the cleavage of the Si–N bond in the cluster model Si(OSiH3)(NH2)2–NHSiH3 of silicon oxynitride by two HF in water (3 further explicit waters, etchant at 1 mol/L, its parts already together, associative path) was studied in B3LYP-D4/C-PCM (remark: this method missed its lab check; probably overstates the barrier, as another protonated group would leave first; another path, with a much lower barrier, may be taken instead; ωB97M-V's Si-N barriers are far below those from measured etch rates), where its increase in Gibbs energy at 25 °C across the pair of points setting the barrier in ωB97M-V equals 17.6 kJ/mol.
Si-Si oxidation in SiHF2-SiH3 (Si cluster model) by aqueous H2O2 + NH3 (3 further explicit waters, etchant at 1 mol/L, its parts already together, multistep oxidation) was studied in B3LYP-D4/C-PCM (remark: this method missed its lab check), where its increase in Gibbs energy at 25 °C across the pair of points setting the barrier in ωB97M-V equals 20.7 kJ/mol.
HF/H3O⁺-mediated cleavage of the Zr–N bond in aqueous solution (oxidised zirconium nitride surface modelled as a ZrF3-NH2 cluster) (3 further explicit waters, etchant at 1 mol/L, its parts already together, a path on which the metal first binds the new group) was studied in B3LYP-D4/C-PCM (remark: this method missed its lab check; the metal has fewer neighbors than in many solids, so may react far more easily than its film; the metal may hold too few waters; ωB97M-V's barriers on metals are below measured ones), where its increase in Gibbs energy at 25 °C across the pair of points setting the barrier in ωB97M-V equals 62.4 kJ/mol.
the aqueous cleavage of the In-O bond of In(OH)2(H2O)-OIn(OH)2(H2O) (a cluster model of In2O3) by H2O2 (keeping its O-O bond) (3 further explicit waters, etchant at 1 mol/L, a path on which the metal first binds the new group) was studied in B3LYP-D4/C-PCM (remark: this method missed its lab check; the metal has fewer neighbors than in many solids, so may react far more easily than its film; the metal may hold too few waters; ωB97M-V's barriers on metals are below measured ones; forms with a further bridge, which can be much lower, were left out), where its increase in Gibbs energy at 25 °C across the pair of points setting the barrier in ωB97M-V equals 32.9 kJ/mol.
Within B3LYP-D4/C-PCM, the aqueous cleavage of the Si-H bond of Si(CH3)3-H (a cluster model of hydrogen-rich SiC or SiCO) by F⁻ (3 further explicit waters, etchant at 1 mol/L, associative path) (remark: this method missed its lab check) is found to have an increase in Gibbs energy at 25 °C across the pair of points setting the barrier in ωB97M-V of 129.2 kJ/mol.
Within B3LYP-D4/C-PCM, the reaction of Si(OH)3-OH with the HF2⁻ ion in water that breaks the Si-O bond (2 further explicit waters, etchant at 1 mol/L, associative path) (remark: this method missed its lab check) is found to have an increase in Gibbs energy at 25 °C across the pair of points setting the barrier in ωB97M-V of 48.2 kJ/mol.
HF2⁻-mediated Si–Ge bond scission in the SiGe model cluster Si(GeH3)(OH)2-GeH3 in water (1 further explicit water, etchant at 1 mol/L, associative path) was studied in B3LYP-D4/C-PCM (remark: this method missed its lab check; with so few waters the barrier may be far off; ωB97M-V's barriers for Ge and SiGe are far above those from measured etch rates), where its increase in Gibbs energy at 25 °C across the pair of points setting the barrier in ωB97M-V equals 56.2 kJ/mol.
hydrolytic Si–F bond cleavage by aqueous acid (H3O⁺) in the Si(SiH3)3–F cluster model of halogen-etched Si (2 further explicit waters, etchant at 1 mol/L, direct path with no adduct) was studied in B3LYP-D4/C-PCM (remark: this method missed its lab check; probably too high, as the hydronium must stay beside the bond), where its increase in Gibbs energy at 25 °C across the pair of points setting the barrier in ωB97M-V equals 83.2 kJ/mol.